- WMoCSi in P3m1: PBEsol volume 12.4 Å³/atom